GAM predicts that KBa2O6Br in R-3 has a V/N of 15.9 Å^3/atom. OFR2 gives Sc₄FeAl₃ in P4/mmm an E_form of -0.40 eV/atom. r²SCAN gives RuCoAg₂Al₆ in P3m1 (biaxially strained by -3.6% in the (101̄0) plane) a c lattice constant of 9.991 Å, a density of 5.891 g/cm3, an average distance from each atom to its closest neighbor of 2.430 Å, a smallest first-neighbour distance of aluminum of 2.375 Å, a maximum distance from Al to its first-shell neighbors of 2.856 Å and a lattice strain perpendicular to the (101̄0) planes of 3.033 %. vdW-DF-cx gives VRuCu₂ in P4/mmm an electronic DOS in a window of about ±0.2 eV centered on the Fermi energy of 0.753 states/eV per atom, a ⟨vF⟩ of 3.000 10⁵ m/s, a DOS spin polarization near EF of -2.85 % and a maximum atom-resolved spin moment of 0.149 μ_B. MACE-MPA-0 (machine-learned potential) predicts that BaLu2O4 in Fd-3m has an E_form of -3.48 eV/atom. rVV10 predicts that rutile SnO₂ in P4₂/mnm (ε_[110] = +0.8%, uniaxial) has an energy difference ΔE with respect to the unstrained lattice of 0.715 meV/atom and a uniaxial stress (tension positive) of 2.436 GPa. DFT-LDA predicts that Si₅Ge₆C in Pm (at 3 GPa) has an electronic DOS in a window of about ±0.4 eV centered on the Fermi energy of 0.069 states/eV per atom. vdW-DF-C09 gives LiCaCl₃ in Cmc2₁ (remark: doubtful) a harmonic mean of the directional hole effective masses of 2.442 m_0. HSE gives Cu₂ZnSnS₂Se₂ in P1 (P1 ordering, 67% unlike pairs) a calculated bandgap energy of 1.09 eV. SevenNet-l3i5 (machine-learned potential) gives FeCo₄Pt₆Ni in Pmm2 an E_form of -0.12 eV/atom. GGA-PBEsol predicts that WCr₂PtC in P4/mmm (biaxially strained by +0.5% in the (001) plane) has a V/N of 12.2 Å^3/atom. DFT-LDA predicts that LiCo₃C in Pm3̄m has a net magnetic moment μ of 0.39 Bohr magnetons per atom.